Computed values

barium calcium gallium fluoride BaCaGaF<sub>7</sub> [P2/c, No. 13] by r2SCAN => electron effective mass 0.58 m_e
Tl<sub>2</sub>MnTeO<sub>6</sub> [P-31c, No. 163] by r²SCAN+U+rVV10 => electron effective mass 1.50 m_e
MnIn3Br5 [I4/mcm] by r²SCAN+U+rVV10 => electron effective mass 0.79 m_e
EuFeTeO6 [P-31c] by r²SCAN+U => electron effective mass 12.00 m_e
Sc<sub>3</sub>O<sub>3</sub>Se [R-3, No. 148] by r2SCAN => electron effective mass 0.76 m_e
Li2MnS3 [C2/m] by r2SCAN => electron effective mass 1.40 m_e
lithium bismuth bromide Li<sub>3</sub>BiBr<sub>6</sub> [C2, No. 5] by r²SCAN+rVV10 => electron effective mass 1.20 m_e
thulium protactinium selenide TmPaSe<sub>4</sub> [C2/m, No. 12] by r²SCAN+rVV10 => electron effective mass 7.00 m_e
Er2SiO4S [Cmce] by r2SCAN => electron effective mass 2.20 m_e
strontium calcium lead chloride SrCaPbCl<sub>6</sub> [P4<sub>2</sub>nm, No. 102] by r²SCAN+rVV10 => electron effective mass 4.50 m_e
CsRbEu2Sb2 [P4mm] by r²SCAN+rVV10 => electron effective mass 0.82 m_e
PbSnBrCl<sub>3</sub> [Cmcm, No. 63] by r²SCAN+rVV10 => electron effective mass 0.42 m_e
wolframite-type ScTaO<sub>4</sub> by r2SCAN => electron effective mass 2.40 m_e
barium indium thorium chloride BaIn<sub>2</sub>ThCl<sub>8</sub> [Pmmm, No. 47] by r²SCAN+rVV10 => electron effective mass 11.00 m_e
AsBr₅Rb₂ [I4mm] by r²SCAN+rVV10 => electron effective mass 0.66 m_e
lanthanum actinium hydride LaAcH<sub>6</sub> [R-3m, No. 166] by r2SCAN => electron effective mass 0.74 m_e